DFT results

CsBaMn2I8 (space group #147) | r2SCAN+U+rVV10 | 5p orbital population per Cs atom (occupied states) 6.0 | DOS-weighted average of E − E_F over occupied Cs 5p states -7.60 eV | 5p orbital population per Ba atom (occupied states) 6.0 | DOS-weighted average of E − E_F over occupied Ba 5p states -12.52 eV | 3d orbital population per Mn atom (occupied states) 5.3 | DOS-weighted average of E − E_F over occupied Mn 3d states -3.62 eV
Pd3Sn2S2 (space group #199) | r²SCAN | 4d orbital population per Pd atom (occupied states) 9.1 | DOS-weighted average of E − E_F over occupied Pd 4d states -3.47 eV | 5s orbital population per Sn atom (occupied states) 1.7 | DOS-weighted average of E − E_F over occupied Sn 5s states -6.91 eV | 5p orbital population per Sn atom (occupied states) 2.1 | DOS-weighted average of E − E_F over occupied Sn 5p states -3.43 eV
LiMgAlF6 (space group #150) | r²SCAN | 3p orbital population per Al atom (occupied states) 0.5 | mean energy of the filled aluminum 3p states measured from the valence band edge -2.93 eV | 2p orbital population per F atom (occupied states) 5.8 | mean energy of the filled fluorine 2p states measured from the valence band edge -1.58 eV
Ti3GeO8 (space group #21) | r²SCAN | 3d orbital population per Ti atom (occupied states) 1.9 | mean energy of the filled titanium 3d states measured from the valence band edge -3.20 eV | 4s orbital population per Ge atom (occupied states) 0.6 | mean energy of the filled germanium 4s states measured from the valence band edge -7.35 eV | 4p orbital population per Ge atom (occupied states) 0.9 | mean energy of the filled germanium 4p states measured from the valence band edge -4.53 eV
Ti2Ni2PdPtAl2 (space group #115) | r²SCAN | 5d orbital population per Pt atom (occupied states) 8.9 | DOS-weighted average of E − E_F over occupied Pt 5d states -4.68 eV | 3p orbital population per Al atom (occupied states) 2.6 | DOS-weighted average of E − E_F over occupied Al 3p states -3.77 eV
EuGa3(BO3)4 (space group #5) | r²SCAN | 4p orbital population per Ga atom (occupied states) 0.8 | mean energy of the filled gallium 4p states measured from the valence band edge -4.63 eV | 2p orbital population per B atom (occupied states) 1.0 | mean energy of the filled boron 2p states measured from the valence band edge -4.67 eV | 2p orbital population per O atom (occupied states) 4.9 | mean energy of the filled oxygen 2p states measured from the valence band edge -3.03 eV
FeHf2F11 (space group #72) | r2SCAN+U | 3d orbital population per Fe atom (occupied states) 5.5 | mean energy of the filled iron 3d states measured from the valence band edge -5.39 eV | 5d orbital population per Hf atom (occupied states) 1.4 | mean energy of the filled hafnium 5d states measured from the valence band edge -2.97 eV | 2p orbital population per F atom (occupied states) 5.6 | mean energy of the filled fluorine 2p states measured from the valence band edge -1.77 eV
La2O2ICl (space group #99) | r²SCAN | 5p orbital population per I atom (occupied states) 5.3 | mean energy of the filled iodine 5p states measured from the valence band edge -1.10 eV | 3p orbital population per Cl atom (occupied states) 5.5 | mean energy of the filled chlorine 3p states measured from the valence band edge -2.18 eV
Ba3Pd4Sn2 (space group #12) | r²SCAN | 5p orbital population per Sn atom (occupied states) 3.2 | DOS-weighted average of E − E_F over occupied Sn 5p states -2.31 eV
Mo5Cr4 (space group #139) | r²SCAN | 4d orbital population per Mo atom (occupied states) 5.2 | DOS-weighted average of E − E_F over occupied Mo 4d states -2.88 eV | 3d orbital population per Cr atom (occupied states) 5.0 | DOS-weighted average of E − E_F over occupied Cr 3d states -2.37 eV
HfPt5Ge (space group #123) | r²SCAN | 4p orbital population per Ge atom (occupied states) 2.9 | DOS-weighted average of E − E_F over occupied Ge 4p states -5.37 eV
Ba2CuSb3 (space group #69) | r2SCAN+rVV10 | 5p orbital population per Sb atom (occupied states) 4.1 | DOS-weighted average of E − E_F over occupied Sb 5p states -2.45 eV
C24H12B2N4O4 (space group #2) | r2SCAN+rVV10 | 2p orbital population per O atom (occupied states) 4.6 | mean energy of the filled oxygen 2p states measured from the valence band edge -5.17 eV | 2p orbital population per N atom (occupied states) 3.5 | mean energy of the filled nitrogen 2p states measured from the valence band edge -3.67 eV
K2CuP2O7 (space group #62) | r2SCAN+U | 3p orbital population per K atom (occupied states) 6.0 | mean energy of the filled potassium 3p states measured from the valence band edge -11.01 eV | 3d orbital population per Cu atom (occupied states) 9.2 | mean energy of the filled copper 3d states measured from the valence band edge -3.18 eV | 3p orbital population per P atom (occupied states) 1.1 | mean energy of the filled phosphorus 3p states measured from the valence band edge -5.09 eV
MgPd12Ag3 (space group P4/mmm) | r²SCAN | 4d orbital population per Pd atom (occupied states) 9.4 | DOS-weighted average of E − E_F over occupied Pd 4d states -2.35 eV | 4d orbital population per Ag atom (occupied states) 9.8 | DOS-weighted average of E − E_F over occupied Ag 4d states -4.31 eV
Ta3Rh (space group #223) | r²SCAN | 5d orbital population per Ta atom (occupied states) 4.0 | DOS-weighted average of E − E_F over occupied Ta 5d states -2.45 eV | 4d orbital population per Rh atom (occupied states) 8.1 | DOS-weighted average of E − E_F over occupied Rh 4d states -3.41 eV
Hf3NiAl3Ge2 (space group P-62m) | r²SCAN | 4s orbital population per Ge atom (occupied states) 1.2 | DOS-weighted average of E − E_F over occupied Ge 4s states -9.82 eV | 4p orbital population per Ge atom (occupied states) 3.0 | DOS-weighted average of E − E_F over occupied Ge 4p states -3.87 eV
PdCu4Sb (space group F-43m) | r²SCAN | 4d orbital population per Pd atom (occupied states) 9.5 | DOS-weighted average of E − E_F over occupied Pd 4d states -2.67 eV | 3d orbital population per Cu atom (occupied states) 9.8 | DOS-weighted average of E − E_F over occupied Cu 3d states -2.89 eV | 5s orbital population per Sb atom (occupied states) 1.7 | DOS-weighted average of E − E_F over occupied Sb 5s states -9.43 eV
Zr2Pd2Al (space group #127) | r²SCAN | 4d orbital population per Zr atom (occupied states) 2.9 | DOS-weighted average of E − E_F over occupied Zr 4d states -2.45 eV | 4d orbital population per Pd atom (occupied states) 9.1 | DOS-weighted average of E − E_F over occupied Pd 4d states -4.08 eV | 3p orbital population per Al atom (occupied states) 2.4 | DOS-weighted average of E − E_F over occupied Al 3p states -2.51 eV
SnBiSb2 (space group #166) | r2SCAN+rVV10 | 6p orbital population per Bi atom (occupied states) 2.9 | DOS-weighted average of E − E_F over occupied Bi 6p states -3.16 eV | 5s orbital population per Sb atom (occupied states) 1.7 | DOS-weighted average of E − E_F over occupied Sb 5s states -9.05 eV | 5p orbital population per Sb atom (occupied states) 3.3 | DOS-weighted average of E − E_F over occupied Sb 5p states -2.75 eV
ScCo2SiB (space group I4mm) | r²SCAN | 2p orbital population per B atom (occupied states) 2.8 | DOS-weighted average of E − E_F over occupied B 2p states -3.68 eV
CsAuSnSe3 (space group #12) | r2SCAN+rVV10 | 5p orbital population per Sn atom (occupied states) 2.1 | 4p orbital population per Se atom (occupied states) 4.6 | mean energy of the filled selenium 4p states measured from the valence band edge -2.15 eV
Tl2PbNb2O7 (space group #12) | r2SCAN+rVV10 | 6s orbital population per Tl atom (occupied states) 1.8 | mean energy of the filled thallium 6s states measured from the valence band edge -3.35 eV | 6p orbital population per Tl atom (occupied states) 0.6 | mean energy of the filled thallium 6p states measured from the valence band edge -3.59 eV | 6s orbital population per Pb atom (occupied states) 1.9 | mean energy of the filled lead 6s states measured from the valence band edge -5.80 eV
TaNb5Ir2 (space group P-4m2) | r²SCAN | 5d orbital population per Ta atom (occupied states) 3.9 | DOS-weighted average of E − E_F over occupied Ta 5d states -2.52 eV | 4d orbital population per Nb atom (occupied states) 4.2 | DOS-weighted average of E − E_F over occupied Nb 4d states -2.49 eV | 5d orbital population per Ir atom (occupied states) 7.8 | DOS-weighted average of E − E_F over occupied Ir 5d states -3.62 eV
CsZn2(BO3)Cl2 (space group #155) | r²SCAN | 5p orbital population per Cs atom (occupied states) 6.0 | mean energy of the filled cesium 5p states measured from the valence band edge -6.36 eV | 3d orbital population per Zn atom (occupied states) 10 | mean energy of the filled zinc 3d states measured from the valence band edge -4.12 eV | 2p orbital population per B atom (occupied states) 1.0 | mean energy of the filled boron 2p states measured from the valence band edge -4.36 eV
MgRhBi2 (space group #164) | r²SCAN | 4d orbital population per Rh atom (occupied states) 8.6 | DOS-weighted average of E − E_F over occupied Rh 4d states -2.35 eV | 6s orbital population per Bi atom (occupied states) 1.8 | DOS-weighted average of E − E_F over occupied Bi 6s states -11.15 eV | 6p orbital population per Bi atom (occupied states) 3.5 | DOS-weighted average of E − E_F over occupied Bi 6p states -2.98 eV
ErZn5 (space group #194) | r²SCAN | 5d orbital population per Er atom (occupied states) 3.0 | DOS-weighted average of E − E_F over occupied Er 5d states -2.22 eV | 3d orbital population per Zn atom (occupied states) 10 | DOS-weighted average of E − E_F over occupied Zn 3d states -7.70 eV
V5W2Fe (space group #139) | r²SCAN | 3d orbital population per V atom (occupied states) 4.0 | DOS-weighted average of E − E_F over occupied V 3d states -1.61 eV | 5d orbital population per W atom (occupied states) 5.1 | DOS-weighted average of E − E_F over occupied W 5d states -2.37 eV | 3d orbital population per Fe atom (occupied states) 6.7 | DOS-weighted average of E − E_F over occupied Fe 3d states -2.41 eV
NbPd14Au (space group P4/mmm) | r²SCAN | 4d orbital population per Nb atom (occupied states) 3.8 | DOS-weighted average of E − E_F over occupied Nb 4d states -3.37 eV | 4d orbital population per Pd atom (occupied states) 9.3 | DOS-weighted average of E − E_F over occupied Pd 4d states -2.57 eV | 5d orbital population per Au atom (occupied states) 9.7 | DOS-weighted average of E − E_F over occupied Au 5d states -4.24 eV
Tl3USe3 (space group #11) | r2SCAN+rVV10 | 6s orbital population per Tl atom (occupied states) 1.8 | DOS-weighted average of E − E_F over occupied Tl 6s states -6.04 eV | 6p orbital population per Tl atom (occupied states) 1.1 | 6d orbital population per U atom (occupied states) 2.1 | 5f orbital population per U atom (occupied states) 3.1 | DOS-weighted average of E − E_F over occupied U 5f states -0.73 eV
LuGa (space group #63) | r²SCAN | 5d orbital population per Lu atom (occupied states) 2.0 | DOS-weighted average of E − E_F over occupied Lu 5d states -1.99 eV | 4f orbital population per Lu atom (occupied states) 14 | DOS-weighted average of E − E_F over occupied Lu 4f states -4.93 eV | 4s orbital population per Ga atom (occupied states) 1.0 | DOS-weighted average of E − E_F over occupied Ga 4s states -6.45 eV
NiIr3Ge4 (space group #6) | r²SCAN | 4p orbital population per Ge atom (occupied states) 2.7 | DOS-weighted average of E − E_F over occupied Ge 4p states -4.10 eV